rev-vdW-DF2 gives a neutral Pt monovacancy in YPtPdIn (P3̄m1) (cell size N_atoms = 32) a density of states within about 0.4 eV of the Fermi level of 0.538 states/eV per atom.

GAM predicts that Au₄Cu₂ZrPbTe₈ (Amm2) has a density of states within about 0.4 eV of the Fermi level of 0.560 states/eV per atom.

DFT (r2SCAN) gives a Te substitutional on Se (site 2 of 2) in Cd₅Zn₅S₈Se₂ (Cm) (1 out of 4) a lattice constant a of 29.00 Å, a lattice constant b of 4.003 Å, a lattice constant c of 8.079 Å, a mean distance from the doped site to its 4 nearest neighbours of 2.679 Å and a change in volume per atom of 1.170 %.

MS2 predicts that InSO₃H (P1̄) has a computed band gap of 2.20 eV.

r²SCAN+rVV10 gives the CsAg₃Se₂(100) surface (C2/m) (7.6 Å thick film) a computed band gap of 0.71 eV.

GAM predicts that the (010) surface of HfNbTi2C4 (Cm) (4.7 Å film) has a density of states within about 0.2 eV of the Fermi level of 0.462 states/eV per atom.

DFT-PBEsol gives the Pt₂PdIn₄(101̄1) surface (R3̄m) (10.8 Å thick film) a surface energy of 0.85 J/m2.

DFT (r2SCAN) predicts that Nb₄Ni₃Pt (Fmm2) has a volume of 14.7 Å³/atom.

DFT-PBEsol gives the (100) surface of MgLaRhGe2 (I-4m2) (8.3 Å film) a surface energy of 1.33 J/m2.

DFT-PBEsol predicts that the PdCo₂NiGe₂(112̄0) surface (P3m1) (8.0 Å thick film) has a work function of 4.85 eV.

DFT-PBEsol predicts that the YPt₂Cu(100) surface (I4/mmm) (8.2 Å thick film) has a density of states within about 0.2 eV of the Fermi level of 0.440 states/eV per atom.

DFT (r2SCAN) predicts that a Ge substitutional on P in Mg₂Si₂PAs₃ (C2) (1 out of 4) has a net spin moment of the cell of 1 μB and a largest spin moment on one atom of 0.247 μB.

DFT-PBEsol gives a P substitutional on Se (site 3 of 4) in a sheet of VPtSe₄ (6.25% P doping) (remark: doubtful: the moment doesn't fit the electron count, so bands are partly filled on this k-mesh) a net spin moment of the cell of 2.5 μB and a largest spin moment on one atom of 0.726 μB.

DFT (r2SCAN) gives a Ba substitutional on Sr (14-fold site) in Sr₃Ag₂ (R3̄) (5.56% Ba doping) a lattice constant a of 9.994 Å, a lattice constant c of 18.70 Å, a mean distance from the doped site to its 14 nearest neighbours of 3.747 Å and a change in volume per atom of 0.395 %.

r²SCAN+D3(BJ) predicts that CdCN₂ (R3̄m) has an energy of formation of -0.06 eV/atom.

HSE12+SOC predicts that the Ti₂TaGe(110) surface (P4/mmm) (9.4 Å thick film) has a work function of 4.60 eV.

DFT-PBEsol gives a Sb substitutional on Si (site 5 of 5) in triclinic CaSi₂O₅ (1 out of 8) a substitution energy of 6.92 eV.

hybrid DFT (HSE06) predicts that VMnS₄ (P1̄) (remark: doubtful: the run may have ended in a false, metastable or unconverged electronic or spin state) has a density of states within about 0.4 eV of the Fermi level of 0.193 states/eV per atom, a spin polarisation near the Fermi level of 84.92 % and a largest spin moment on one atom of 3.476 μB.

DFT-PBEsol predicts that a neutral Sc monovacancy (next to 8 Au) in Sc₄PtAu₃ (Pmmm) (32-atom cell, μi = μi(pure element)) has a defect formation energy of 1.90 eV.

DFT (r2SCAN) predicts that the Ag₂Te₂S(010) surface (C2/m) (4.2 Å thick film) has an ionization energy of 5.49 eV.

rev-vdW-DF2 gives a neutral native S interstitial in HfSSe (P3m1) (45-atom cell, μi = μi(pure element)) a defect formation energy of 1.00 eV.

MS-PBEl gives Ti₂V₂N (P4/mmm) (remark: doubtful: the cell and its end members may not have kept one structure) an energy of mixing from Ti4N and V4N in the Pm-3m structure of -18.04 meV/atom.

HSE12 gives an Al substitutional on Si (site 2 of 2) in CaPd₃Si₂ (Imm2) (1 out of 12) a density of states within about 0.4 eV of the Fermi level of 0.255 states/eV per atom.

BEEF-vdW gives SrCu (R-3m) (remark: doubtful) a mean Fermi velocity of 4.375 10⁵ m/s.

MACE-MPA-0+D3(BJ) (machine-learned potential) predicts that a Ca substitutional on K in KLaO₂ (P6₃/mmc) (1 out of 8) has a substitution energy of -1.13 eV.

MACE-MPA-0 (machine-learned potential) gives neutral interstitial O in In₂AlP₂As (Cm) (36-atom cell, μi = μi(pure element)) a defect formation energy of -2.36 eV.

DFT-PBEsol predicts that Sn substituting for Bi in NiPtBi2O8 (P2/m) (1 in 4) has a density of states within about 0.4 eV of the Fermi level of 0.350 states/eV per atom, a spin polarisation near the Fermi level of 4.41 %, a net spin moment of the cell of 2.787 μB and a largest spin moment on one atom of 0.870 μB.

hybrid DFT (HSE06) gives InTaO₄ (I4₁md) a computed widest gap near the Fermi level of 4.318 eV and a computed gap between filled and empty levels of 4.318 eV.

optB86b-vdW gives the YB₂C(010) surface (Pbam) (13.6 Å thick film) a computed band gap of 0.00 eV.

PET-OMAD-S (machine-learned potential) predicts that ZrPtGa (P6̄2m) has an energy of formation of -1.01 eV/atom.

DFT (r2SCAN) predicts that PtCuZn₃Sn₂ (P6₃/mmc) has a lattice constant a of 4.297 Å and a lattice constant c of 15.38 Å.

optPBE-vdW gives CoCuCrS₄ (P222) an energy of formation of -0.54 eV/atom.